Computed values

Formula; Case; Functional; Paramagnet's gap in DMFT's optics [eV]
trirutile Cr₂WO₆; double counting: following, kelvin: 600, wavelength: 633; r2SCAN+DMFT at 600 K with no U on the anions; 1.2